Computed values

With DFT-r2SCAN, we obtain for MAX-phase Zr2InN (-1% [0001] uniaxial strain) a unit-cell parameter a of 3.303 Å, a unit cell dimension c of 14.74 Å, a theoretical density of 7.419 g/cm3, a mean distance to the closest neighbouring atom of 2.481 Å, a minimum first-shell coordination distance d_min of Zr of 2.273 Å and a longest Zr bond length in the first coordination shell of 2.273 Å. When unstrained Zr2InN (MAX phase, P63/mmc) is measured, a = 3.27, c = 14.83 Å. When unstrained Zr2InN (hexagonal, P63/mmc) is measured, the density is 7.53 g/cm³ (X-ray density). Calculations on ScCd3AlO6 [R3m] with DFT-HSE06 (remark: doubtful: it includes the strain energy of another functional's geometry) yield a formation energy of -2.05 eV atom⁻¹. Calculations on VMnAl2 [P4/mmm] with DFT-r2SCAN (remark: doubtful) yield a Debye temperature Θ_D from the average sound velocity of 585.3 K. Calculations on PbSi5Ge6 [C222] with DFT-r2SCAN yield an orientationally averaged effective hole mass (harmonic average) of 0.120 mₑ. Calculations on the Ti-Ru compound Ti3Ru [Fm-3m] (pressurized to 7.5 GPa) with BEEF-vdW (remark: doubtful) yield a volume of 15.0 Å³/atom. Calculations on the magnesium ruthenium hydride Mg2RuH6 [Fm-3m] (-1% [111] uniaxial strain) with vdW-DF3-opt1 yield a calculated band gap of 3.11 eV. Calculations on Hf3Ta2WN6 [P3m1] (-3% uniaxial strain along [11-20]) with DFT-PBEsol yield a density of states within about 0.4 eV of the Fermi energy of 0.298 states/eV per atom, a strain energy of 15.12 meV/atom and an axial stress under uniaxial loading (tensile positive) of -15.42 GPa. Calculations on the scandium indium oxide Sc3InO [Pm-3m] with LAK yield a density of states within about 0.2 eV of the Fermi energy of 0.726 states/eV per atom.